DFT results

According to r²SCAN, LaRhPdIn (space group P3̄m1) has a lanthanum electric field gradient (V_zz) of -8.39 ×10²¹ V/m², a η of the EFG at La of 0.00, a modulus of the lanthanum nuclear quadrupole coupling e²Qq/h of 41.8 MHz, a position of the highest-frequency peak in the lanthanum NQR spectrum of 8.96 MHz, a rhodium electric field gradient (V_zz) of 4.32 ×10²¹ V/m² and a η of the EFG at Rh of 0.00.